{"compound": "Li₁₂TaBi₃O₁₆", "space_group": "R3m", "method": "LDA", "remark": "doubtful: it includes the strain energy of another functional's geometry", "mixing enthalpy with respect to I-43m Li₃BiO₄ and I-43m Li₃TaO₄ [meV/atom]": 2.239}